Computed values

When Li2Ba2SbBi (P-6m2) is calculated with HSE, the formation energy from the elements is -1.05 eV/atom. When tetragonal zircon BiO₄V is calculated with r²SCAN, the K0 is 126 GPa. When BiO4V (C2/c) is measured, the bulk modulus is 150 GPa. When BaCN2 (C2/m) is calculated with GGA-PBEsol, the atomic volume is 19.9 Å3/atom. When CaLa2Ir (R3m) is calculated with AM05, the density of electronic states g(E) within roughly 0.2 eV on either side of the Fermi level is 1.047 states/eV per atom and the average electron speed at the Fermi level is 2.950 10⁵ m/s. When ullmannite-type IrSbSe is calculated with HSE, the calculated lowest direct bandgap is 2.077 eV. We ran mTASK on GeO2 (I41/amd) and found that its calculated lowest direct bandgap is 4.948 eV. When GeO2 (rutile, P42/mnm) is measured, the band gap is 4.68 eV. When AlN₄ScY₂ (R-3m) is calculated with GGA-PBEsol, the Voigt–Reuss–Hill shear modulus is 115.4 GPa, the E_VRH is 288.5 GPa, the elastic constant C11 is 348.0 GPa, the elastic constant C12 is 127.3 GPa and the elastic constant C13 is 96.39 GPa. When As₂MgPb₂ (C2/m) is calculated with OFR2, the density of electronic states g(E) within roughly 0.4 eV on either side of the Fermi level is 0.221 states/eV per atom. We ran HSE03 on GaMoNbTi (Cmm2) and found that its calculated electronic band gap is 0.00 eV. When Al₄InY (P-3m1) is calculated with WC (remark: doubtful: it includes the strain energy of another functional's geometry), the formation energy from the elements is -0.23 eV/atom. When LaLuV2O8 (I-4m2) is calculated with DD-r²SCANH, the calculated electronic band gap is 5.52 eV. We ran PET-OMat-S+D3(BJ) (machine-learned potential) on C₃Sn₅ (I-42m) and found that its formation energy from the elements is 0.80 eV/atom. We ran r²SCAN on AuBaIn₂Si (I4mm) and found that its ρλ product along [001] is 55.66 10⁻¹⁶ Ω m². We ran GGA-PBEsol on F₄InKTl₂ (Pm) and found that its atomic volume is 20.5 Å3/atom. When AlAs₂GaIn₂Sb₂ (Pm) (in the In₂AlGaP₂Sb₂ lattice) is calculated with r²SCAN, the calculated lowest direct bandgap is 0.455 eV. When GeH₂ (P4₃2₁2) is calculated with BEEF-vdW, the atomic volume is 14.8 Å3/atom. When Be₃S₃SeZn (R3m) is calculated with r²SCAN (remark: doubtful), the κl,avg (300 K) is 24.11 W m-1 K-1, the c-axis component of the lattice thermal conductivity tensor at 300 K is 9.889 W m-1 K-1 and the lattice thermal conductivity (κxx + κyy + κzz)/3 at 300 K with one isotope per element is 25.69 W m-1 K-1. When beta-Ge₂Mo (I4/mmm) ([100] axis strained uniaxially by -2.4%) is calculated with HSE (remark: without LO-TO splitting), the highest optical phonon frequency at Γ is 279 cm^-1. We ran r²SCAN on BZr₂ (R3m) and found that its atomic volume is 17.1 Å3/atom. When Hf₃Nb₅Ru₄ (I4/mmm) is calculated with r²SCAN+D3(BJ)-ATM+SOC, the density of electronic states g(E) within roughly 0.4 eV on either side of the Fermi level is 0.704 states/eV per atom. When BeCdGeO₃S (P1) is calculated with r²SCAN, the formation energy from the elements is -1.70 eV/atom. When Au₂HgS₂Se₂Si (C2) (in the Ag₂HgSiS₂Se₂ lattice) is calculated with HSE, the calculated lowest direct bandgap is 2.273 eV. When Rb2AuBr (R3m) is calculated with PET-OMat-S (machine-learned potential), the formation energy from the elements is -1.05 eV/atom. We ran r²SCAN on Al3BP3As (Pmm2) (+1.5% biaxial strain in the (001) plane) and found that its lattice parameter along the a axis is 3.766 Å, its unit cell dimension b is 7.634 Å, its length of lattice vector c is 5.278 Å, its density is 2.841 g cm⁻³, its mean nearest-neighbor separation is 2.221 Å and its minimum distance from As to its nearest neighbors is 2.404 Å. We ran r²SCAN on F₄O₂OsRb₂ (C2/m) (shear strain of +0.75% between the [010] and [100] directions) and found that its mean nearest-neighbor separation is 2.114 Å, its minimum distance from Rb to its nearest neighbors is 2.942 Å and its distance from rubidium to the furthest atom in its first coordination sphere is 3.273 Å. We ran optB88-vdW on O₂Si (C222₁) (ε = +4.5% along [001], all other strain components zero) (remark: doubtful: the cell's symmetry or starting geometry may have kept it from a lower structure) and found that its strain energy is 10.68 meV/atom and its uniaxial stress (tension positive) is 1.464 GPa. We ran WC on CaAl2Si2-type As₂BaMg₂ (remark: doubtful: it includes the strain energy of another functional's geometry) and found that its relative total energy (I4/mmm phase taken as zero) is -33.35 meV/atom. When SiTe (Cmc2₁) is calculated with r²SCAN+D3(BJ), the atomic volume is 28.7 Å3/atom. When C₆Nb₅W (P-6m2) is calculated with OFR2, the formation energy from the elements is -0.28 eV/atom. We ran GGA-PBEsol on Mg3BN3 (P63/mmc) (+3% uniaxial strain along [1-100]) and found that its calculated lowest direct bandgap is 1.089 eV. We ran vdW-DF on CoMn (Pm-3m) and found that its formation energy from the elements is -0.07 eV/atom. When AsB₇N₂P₄ (R3m) is calculated with AM05 (remark: doubtful), the electron band mass is 0.34 m_0.